Compound	Space group	Case	Theory	Remark	Result
(110)-oriented ScHfCu surface	I4mm, #107	8.9 Å film	GGA-PBEsol	-	near-Fermi-level density of states (DOS, window half-width ≈ 0.2 eV) 1.012 states/eV per atom
Ta2RuCoSi2	R-3m	(11-20) surface, 7.8 Å film	HSE	-	near-Fermi-level density of states (DOS, window half-width ≈ 0.2 eV) 0.559 states/eV per atom
(100)-oriented CaCo2SiP surface	I4mm, #107	7.6 Å film	r2SCAN+rVV10	-	near-Fermi-level density of states (DOS, window half-width ≈ 0.2 eV) 0.740 states/eV per atom
ScRhSi3	Cmmm, #65	-	r2SCAN+rVV10	-	near-Fermi-level density of states (DOS, window half-width ≈ 0.2 eV) 0.391 states/eV per atom
(100)-oriented NbRh2Zn surface	I4/mmm, #139	8.1 Å film	r²SCAN	-	near-Fermi-level density of states (DOS, window half-width ≈ 0.2 eV) 0.789 states/eV per atom
Ca2LaZn3	P4/mmm, #123	-	BEEF-vdW	-	near-Fermi-level density of states (DOS, window half-width ≈ 0.2 eV) 0.821 states/eV per atom
MnFeB2	Amm2, #38	-	r2SCAN+rVV10	-	near-Fermi-level density of states (DOS, window half-width ≈ 0.2 eV) 0.359 states/eV per atom; ⟨v_F⟩ 4.351 10⁵ m/s; spin polarization ratio near the Fermi energy -18.04 %; largest on-site spin moment 2.536 μB
(10-10)-oriented Sc6RuGa2 surface	P-62m, #189	13.2 Å film	HSE	-	near-Fermi-level density of states (DOS, window half-width ≈ 0.2 eV) 0.776 states/eV per atom
(10-10)-oriented hexagonal dichromium nitride surface	-	16.3 Å film	HSE12s	doubtful: the cells may be in different spin or electronic states, so their differences needn't come from the stated change	near-Fermi-level density of states (DOS, window half-width ≈ 0.2 eV) 0.351 states/eV per atom
(100)-oriented Zr2PdGe2 surface	P4/mbm, #127	9.9 Å film	r2SCAN+D3(BJ)-ATM	-	near-Fermi-level density of states (DOS, window half-width ≈ 0.2 eV) 0.649 states/eV per atom
Zr2NbBi	P4/mmm, #123	-	GGA-PBEsol	-	near-Fermi-level density of states (DOS, window half-width ≈ 0.2 eV) 0.635 states/eV per atom; ⟨v_F⟩ 4.184 10⁵ m/s; shear modulus (VRH average) 56.63 GPa; polycrystalline Young's modulus (Hill) 146.8 GPa; stiffness matrix element C11 192.0 GPa; stiffness matrix element C12 99.76 GPa
TaNb2Mo5	I4/mmm, #139	-	DFT-LDA	-	near-Fermi-level density of states (DOS, window half-width ≈ 0.2 eV) 0.540 states/eV per atom
Au2Ga2Sn	P63/mmc	(0001) surface, 19.1 Å film	r²SCAN	doubtful	near-Fermi-level density of states (DOS, window half-width ≈ 0.2 eV) 0.332 states/eV per atom
(110)-oriented MgZrZn2 surface	P4/mmm, #123	4.4 Å film	GGA-PBEsol	-	near-Fermi-level density of states (DOS, window half-width ≈ 0.2 eV) 0.986 states/eV per atom
Zr3Mn2Zn	P4/mmm, #123	-	r2SCAN-L	-	near-Fermi-level density of states (DOS, window half-width ≈ 0.2 eV) 0.924 states/eV per atom
(001)-oriented YAu3Ga2 surface	C2/m, #12	12.7 Å film	HSE	-	near-Fermi-level density of states (DOS, window half-width ≈ 0.2 eV) 0.381 states/eV per atom
(100)-oriented Y5PtS4 surface	I4/mmm, #139	7.8 Å film	r²SCAN	-	near-Fermi-level density of states (DOS, window half-width ≈ 0.2 eV) 0.613 states/eV per atom
PdPtGe	P6_3mc, #186	-	mBEEF	-	near-Fermi-level density of states (DOS, window half-width ≈ 0.2 eV) 0.334 states/eV per atom
(100)-oriented BaIrCu surface	C2/m, #12	5.3 Å film	MS1	-	near-Fermi-level density of states (DOS, window half-width ≈ 0.2 eV) 0.428 states/eV per atom
Ti2AgAl3	P3m1, #156	-	GGA-PBEsol	-	near-Fermi-level density of states (DOS, window half-width ≈ 0.2 eV) 0.714 states/eV per atom; shear modulus (VRH average) 36.85 GPa; polycrystalline Young's modulus (Hill) 98.97 GPa; stiffness matrix element C11 151.2 GPa; stiffness matrix element C12 88.75 GPa; stiffness matrix element C13 59.19 GPa
(11-20)-oriented La2Pt3NiIn2 surface	P3m1, #156	6.9 Å film	optB88-vdW	-	near-Fermi-level density of states (DOS, window half-width ≈ 0.2 eV) 0.581 states/eV per atom
TaW2Mo	Fm-3m	(110) surface, 9.0 Å film	HSE	doubtful	near-Fermi-level density of states (DOS, window half-width ≈ 0.2 eV) 0.527 states/eV per atom
Pt4NiAg	P4/mmm	-	GGA-PBEsol	-	near-Fermi-level density of states (DOS, window half-width ≈ 0.2 eV) 1.179 states/eV per atom; spin polarization ratio near the Fermi energy -10.05 %; largest on-site spin moment 0.730 μB
(010)-oriented Ce2Ni2Sn surface	Immm, #71	11.5 Å film	GGA-PBEsol	-	near-Fermi-level density of states (DOS, window half-width ≈ 0.2 eV) 2.135 states/eV per atom; spin polarization ratio near the Fermi energy 43.48 %; largest on-site spin moment 0.596 μB